Calculated properties

| Crystal | Space group | System | Functional | Remark | Result |
|---|---|---|---|---|---|
| Mg2SiO4 | #164 | biaxial ε∥ = +1.5%, (0001) plane | PET-OMat-S (machine-learned potential) | - | strain energy 3.161 meV atom⁻¹; direction-averaged in-plane stress σip (positive for tension) 3.038 GPa |
| Zn4InGaO7 | #194 | biaxial ε∥ = -2.4%, (11-20) plane | r²SCAN | - | strain energy 9.472 meV atom⁻¹; direction-averaged in-plane stress σip (positive for tension) -5.242 GPa |
| AlB2N3 | #36 | biaxial ε∥ = +1%, (001) plane | r²SCAN | - | strain energy 3.066 meV atom⁻¹; direction-averaged in-plane stress σip (positive for tension) 7.193 GPa |
| Ge2As2Te5 | #164 | [11-20] axis strained uniaxially by -1.5% | rVV10 | - | strain energy 1.373 meV atom⁻¹; tension-positive uniaxial stress -1.014 GPa |
| BiTeF | #156 | [11-20] axis strained uniaxially by +0.8% | LDA | doubtful: it relaxed to a cell whose proportions differ from the given one's by over 8% | strain energy 0.288 meV atom⁻¹; tension-positive uniaxial stress 0.497 GPa |
| TiPt2S3Se3 | #8 | biaxial ε∥ = -2.25%, (001) plane | PET-OMAD-S+D3(BJ) (machine-learned potential) | - | strain energy 9.043 meV atom⁻¹; direction-averaged in-plane stress σip (positive for tension) -3.576 GPa |
| InP | - | under +1.2% shear between [110] and [001] | r²SCAN | - | strain energy 0.531 meV atom⁻¹; shear stress 0.550 GPa |
| Bi3InS6 | #160 | biaxial ε∥ = +3%, (0001) plane | LDA | - | strain energy 13.31 meV atom⁻¹; direction-averaged in-plane stress σip (positive for tension) 2.934 GPa |
| Cu2SnCl6 | #146 | (0001)-plane biaxial strain: +3%, cell clamped out of plane | rVV10 | - | strain energy 7.505 meV atom⁻¹; direction-averaged in-plane stress σip (positive for tension) 1.558 GPa |
| Ge2SiN4 | #227 | (111)-plane biaxial strain: +3%, cell clamped out of plane | PET-OMat-S (machine-learned potential) | - | strain energy 31.26 meV atom⁻¹; direction-averaged in-plane stress σip (positive for tension) 16.28 GPa |
| Sr3Ga3Ge2SbO14 | P321 | +1.5% biaxial strain in the (0001) plane | SevenNet-l3i5 (machine-learned potential) | - | strain energy 2.843 meV atom⁻¹; direction-averaged in-plane stress σip (positive for tension) 2.117 GPa |
| β-Sn | - | under uniaxial strain of -3.6% in the [100] direction, other dimensions fixed | HSE06 | doubtful | strain energy 10.01 meV atom⁻¹ |